{"formula": "Mn3As", "sg": "P21/m", "case": "Ge(As), site fraction 1/8", "xc": "r²SCAN", "remark": "doubtful", "maximum atom-resolved spin moment [Bohr magnetons]": 4.061}
{"formula": "bandylite (H4CuBO4Cl)", "xc": "r2SCAN+D3(BJ)", "maximum atom-resolved spin moment [Bohr magnetons]": 0.750}
{"formula": "CoLaPoO6(11-20) surface", "sg": "P312", "case": "10.4 Å thick", "xc": "HISS", "maximum atom-resolved spin moment [Bohr magnetons]": 1.191}
{"formula": "Ti2FeLiO6", "sg": "R3", "xc": "PBEsol+SOC", "remark": "not the ground state", "maximum atom-resolved spin moment [Bohr magnetons]": 3.932, "magnitude of the largest atomic orbital magnetic moment [Bohr magnetons]": 0.018}